Task: estimate the r²SCAN result for Pb4C3Ge in Cm.
Answer: calculated band gap 0.00 eV

Task: estimate the PBE+D3(BJ) result for Se in P3121.
Answer: lattice constant a 4.060 Å, lattice constant c 5.135 Å, density 5.368 g/cm³, mean distance to the nearest neighbour 2.445 Å and shortest distance from Se to another atom 2.445 Å
In the lab, it shows a = 4.35, c = 4.95 Å (hexagonal, X-ray diffraction) and a density of 4.82 g/cm³ (hexagonal-rhombohedral (grey, metallic)).

Q: What does LDA give for Mo3InTe3 in P6_3/m?
A: The volume is 23.8 Å³/atom.

Q: What does r²SCAN give for CdNi2GeO5 in P4/nmm?
A: The largest spin moment on one atom is 1.670 μB.

Q: What does PBEsol give for CoCuCr4O8 in F-43m (keeping the CoCuRh4O8 lattice) (remark: doubtful)?
A: The density of states within about 0.4 eV of the Fermi level is 0.863 states/eV per atom, the spin polarisation near the Fermi level is 28.97 % and the largest spin moment on one atom is 2.281 μB.

Task: estimate the LDA result for ordered GaP0.5Sb0.5 in Ima2 (remark: doubtful: it includes the strain energy of another functional's geometry).
Answer: energy relative to the R3m order -6.275 meV/atom

Q: What does MACE-MPA-0 (machine-learned potential) give for ordered SrZr0.5Hf0.5O3 in P4mm?
A: The volume is 14.6 Å³/atom.

Task: estimate the r²SCAN result for ordered Ga0.5Al0.5Sb in Cm (uniaxially strained by +3% along [010], zero transverse strain).
Answer: mean distance to the nearest neighbour 2.678 Å, shortest distance from Ga to its first shell of neighbours 2.672 Å and longest distance from Ga to its first shell of neighbours 2.706 Å

Task: estimate the PBEsol result for CdZnTiSe4 in I-4 (under biaxial strain of -1.5% in the (001) plane).
Answer: calculated smallest direct gap 1.214 eV

Task: estimate the LDA result for K4PI in R-3m (remark: without LO-TO splitting).
Answer: top optical phonon 241 cm-1

Task: estimate the PBEsol result for TaCrN2 in P3m1 (AFM, alternating (10-10) planes) (remark: doubtful).
Answer: largest spin moment on one atom 0.000 μB

Task: estimate the PBE result for spinel silicon nitride.
Answer: mean electron mass 0.39 m_e
Experiment gives Si3N4 (amorphous) an electron mass of 0.5 m_e (film, approximate value).

Task: estimate the MACE-MPA-0 (machine-learned potential) result for a sheet of SnO (-1.6% biaxial strain in its plane).
Answer: energy relative to the unstrained cell 1.601 meV/atom and mean in-plane stress, positive in tension -0.450 N/m

Q: What does PBE give for Sr3Co8Al in P63/mmc?
A: The largest spin moment on one atom is 1.770 μB.

Q: What does GFN1-xTB (tight binding) give for Ag5FCl4 in I4/mmm (remark: without LO-TO splitting)?
A: The top optical phonon is 266 cm-1.

Q: What does PBEsol give for a two-dimensional (2D) nanosheet of gallium selenide (GaSe) (isotropic in-plane strain of -1%)?
A: The energy relative to the unstrained cell is 2.212 meV/atom.